DD-r2SCAN run on tetragonal strontium titanate, substitutional cobalt impurity at the titanium site, spin state with total moment 4 μB for defect charge -1 and 3 μB for defect charge -2 (remark: depends on the cell's size; may include a distortion of the host itself; such values missed their lab check) finished: vertical optical emission energy, conduction band to defect, charge -1 before capture = 0.76 eV, vertical optical transition energy for electron ionization at q = -2 = 2.68 eV, vertical emission energy for radiative capture of a hole by the defect in charge state -2 = 1.07 eV, optical ionization energy (vertical) for hole detrapping from charge -1 = 2.99 eV
r2SCAN run on monoclinic gallium oxide, substitutional rhodium impurity at the gallium site, Ga site, CN = 6 (O), d_avg = 2.00 Å, M = 1 μB (q = +1), 0 μB (q = 0) (remark: the host also self-traps holes; such energies were too low in their lab check) finished: vertical emission energy for radiative capture of a hole by the defect in charge state 0 = 0.32 eV, optical ionization energy (vertical) for hole detrapping from charge +1 = 1.67 eV
HSE06 run on cubic carbon in Fd-3m, cubic, platinum substitutional, total magnetization (μB): 2 for q = 0, 3 for q = -1, metastable minimum for q = 0 (remark: such energies were too low in their lab check) finished: vertical optical emission energy, conduction band to defect, charge 0 before capture = 1.41 eV, vertical optical transition energy for electron ionization at q = -1 = 1.81 eV, vertical emission energy for radiative capture of a hole by the defect in charge state -1 = 3.49 eV, optical ionization energy (vertical) for hole detrapping from charge 0 = 3.89 eV
HISS run on zinc-blende SiGe in F-43m, vacancy of Ge next to a vacancy of Ge, an ordered alloy, net spin 0 μB at charge 0 and 1 μB at charge -1 (remark: the same atoms are lower as another defect; the spin is unsure; may be a broken-symmetry spin state; such values missed their lab check) finished: vertical optical emission energy, conduction band to defect, charge 0 before capture = 0.43 eV, vertical optical transition energy for electron ionization at q = -1 = 0.94 eV, vertical emission energy for radiative capture of a hole by the defect in charge state -1 = 0.41 eV, optical ionization energy (vertical) for hole detrapping from charge 0 = 0.92 eV
HISS run on hexagonal lanthanum oxide in P-3m1, trigonal, substitutional nickel impurity at the lanthanum site, total magnetization (μB): 2 for q = -1, 1 for q = -2, metastable minimum for q = -2 (remark: it has rearranged away from the named sites; the host also self-traps holes; such values missed their lab check) finished: vertical emission energy for radiative capture of a hole by the defect in charge state -2 = 2.67 eV
DD-r2SCAN run on rhombohedral lanthanum aluminate, substitutional magnesium impurity at the aluminum site, spin state with total moment 1 μB for defect charge 0 and 0 μB for defect charge -1 (remark: such values missed their lab check) finished: vertical optical emission energy, conduction band to defect, charge 0 before capture = 4.15 eV, optical ionization energy (vertical) for hole detrapping from charge 0 = 2.10 eV
r2SCAN run on wurtzite beryllium oxide, beryllium vacancy, spin state with total moment 1 μB for defect charge -1 and 0 μB for defect charge -2 (remark: such energies were too low in their lab check) finished: vertical optical emission energy, conduction band to defect, charge -1 before capture = 6.02 eV, vertical optical transition energy for electron ionization at q = -2 = 7.36 eV, vertical emission energy for radiative capture of a hole by the defect in charge state -2 = 1.20 eV, optical ionization energy (vertical) for hole detrapping from charge -1 = 2.54 eV
HISS run on gallium nitride, complex formed by a substitutional beryllium impurity at the gallium site and a substitutional magnesium impurity at the gallium site, spin state with total moment 1 μB for defect charge +1 and 0 μB for defect charge 0 (remark: one charge is never the lowest (negative U); the spin is unsure; such values missed their lab check) finished: vertical optical emission energy, conduction band to defect, charge +1 before capture = 1.94 eV, optical ionization energy (vertical) for hole detrapping from charge +1 = 2.12 eV
HISS run on 4H-silicon carbide, complex formed by a substitutional magnesium impurity at the silicon site and a substitutional titanium impurity at the silicon site, kk configuration on Si sites, total magnetic moment 1 μ_B for q = -1 and 0 μ_B for q = -2 (remark: such values missed their lab check) finished: vertical optical emission energy, conduction band to defect, charge -1 before capture = 1.80 eV, vertical optical transition energy for electron ionization at q = -2 = 2.76 eV, vertical emission energy for radiative capture of a hole by the defect in charge state -2 = 0.92 eV, optical ionization energy (vertical) for hole detrapping from charge -1 = 1.88 eV
HISS run on monoclinic zirconia, substitutional nickel impurity at the zirconium site, total magnetization (μB): 2 for q = +2, 1 for q = +1, metastable minimum for q = +2 (remark: the same atoms are lower as another defect; a lower electronic state was found; such values missed their lab check) finished: vertical optical emission energy, conduction band to defect, charge +2 before capture = 3.91 eV
HISS run on monoclinic HfO2 in P21/c, Sr on Hf's site next to a vacancy of O, on the O site with 3 Hf neighbours at a mean 2.08 Å, net spin 0 μB at charge 0 and 1 μB at charge -1 (remark: the host also self-traps holes; such values missed their lab check) finished: vertical emission energy for radiative capture of a hole by the defect in charge state -1 = 3.60 eV, optical ionization energy (vertical) for hole detrapping from charge 0 = 6.46 eV
HISS run on aluminum nitride, substitutional tungsten impurity at the aluminum site, spin state with total moment 1 μB for defect charge +2 and 2 μB for defect charge +1 (remark: such values missed their lab check) finished: vertical optical emission energy, conduction band to defect, charge +2 before capture = 3.15 eV, vertical optical transition energy for electron ionization at q = +1 = 4.89 eV, vertical emission energy for radiative capture of a hole by the defect in charge state +1 = 1.73 eV, optical ionization energy (vertical) for hole detrapping from charge +2 = 3.47 eV
HSE06 run on HZO in Pc, monoclinic, complex formed by the oxygen vacancy and the oxygen vacancy, two O sites: 2 Hf + 2 Zr at d̄ = 2.19 Å, and 2 Hf + 2 Zr at d̄ = 2.19 Å, M = 1 μB (q = +1), 0 μB (q = 0), metastable at q = +1 (remark: such energies were too low in their lab check) finished: vertical optical emission energy, conduction band to defect, charge +1 before capture = 0.94 eV, vertical optical transition energy for electron ionization at q = 0 = 2.50 eV
DD-r2SCAN run on silicon, complex formed by a zinc substitutional and oxygen in an interstitial position, total magnetization (μB): 0 for q = 0, 1 for q = -1, metastable minimum for q = 0 (remark: such values missed their lab check) finished: vertical optical emission energy, conduction band to defect, charge 0 before capture = 0.18 eV, vertical optical transition energy for electron ionization at q = -1 = 0.79 eV, vertical emission energy for radiative capture of a hole by the defect in charge state -1 = 0.36 eV, optical ionization energy (vertical) for hole detrapping from charge 0 = 0.97 eV
r2SCAN run on quartz (silica) in P3_221, trigonal, complex formed by a substitutional sulfur impurity at the oxygen site and a substitutional tin impurity at the silicon site, total magnetization (μB): 1 for q = +3, 0 for q = +2, metastable minimum for q = +3 (remark: it has rearranged away from the named sites; one charge is never the lowest (negative U); an unsure charge correction; one charge would lose its carrier to a band; such energies were too low in their lab check) finished: vertical optical emission energy, conduction band to defect, charge +3 before capture = 6.05 eV, optical ionization energy (vertical) for hole detrapping from charge +3 = 0.56 eV
HISS run on bixbyite In2O3 in Ia-3, Sn on In's site next to a vacancy of In, on the In site with 6 O neighbours at a mean 2.18 Å and the In site with 6 O neighbours at a mean 2.19 Å, net spin 1 μB at charge -1 and 0 μB at charge -2, in a metastable form at charge -2 (remark: one charge is never the lowest (negative U); such values missed their lab check) finished: vertical optical emission energy, conduction band to defect, charge -1 before capture = 0.12 eV, vertical optical transition energy for electron ionization at q = -2 = 2.61 eV